DFT results

HCl adsorbed on Mo(110) with an Cl precoverage of 8.0 nm⁻², 1.12 nm² cell / optB88-vdW//rev-vdW-DF2 (remark: the same calculation in rev-vdW-DF2 missed its lab check on clean surfaces) / Ead (negative = bound): -0.24 eV
cyclohexene adsorbed on α-cristobalite SiO2(101) with 4.9 single silanols per nm², coverage 0.61 per nm², intact / rev-vdW-DF2//r2SCAN+rVV10 (remark: the same calculation in r2SCAN+rVV10 missed its lab check) / energy of adsorption, negative when adsorption is favorable: -0.56 eV
SiCl4 adsorbed on bare Si(111), with adatoms and rest atoms (2×2), coverage 0.65 per nm², intact / r2SCAN+rVV10 (remark: this method missed its lab check; at best metastable, as a reacted form is lower in r2SCAN+rVV10) / energy of adsorption, negative when adsorption is favorable: -0.48 eV
N adatom on amorphous Al2O3 with 7.2 OH/nm², coverage 0.90 per nm² / ωB97M-V//r2SCAN+rVV10 (remark: not checked against measurements; one small patch, and a learned potential made the glass; the surface is metastable, as it has a lower form; at best metastable, as a reacted form is lower in r2SCAN+rVV10; a bond of the surface opens) / energy of adsorption, negative when adsorption is favorable: -0.91 eV / Ead referenced to 0.5 N2: 4.10 eV
RhCp(CO)2 adsorbed on Rh(111) precovered with 5.7 CO per nm², 1.57 nm² cell / r2SCAN+rVV10//rev-vdW-DF2 (remark: the same calculation in rev-vdW-DF2 missed its lab check on clean surfaces; the slab's lower magnetic state isn't used) / Ead (negative = bound): -3.92 eV
CH2F2 adsorbate on a hydroxylated monoclinic HfO2(-111) surface with terminal and bridging OH coverages of 2.3 and 2.3 per nm², respectively, coverage 0.76 per nm², intact / HSE06-D3//r2SCAN+rVV10 (remark: not checked against measurements) / energy of adsorption, negative when adsorption is favorable: -0.65 eV
HCl on Si-terminated NbSi2(10-12) / RPBE//rev-vdW-DF2 (remark: the same calculation in rev-vdW-DF2 missed its lab check) / Ead (negative = bound): 0.02 eV
H2O adsorbate on the clean (110) face of rutile-structured TiO2, coverage 0.87 per nm², intact / HSE06-D3//r2SCAN+rVV10 (remark: depends on the slab's thickness) / energy of adsorption, negative when adsorption is favorable: -1.06 eV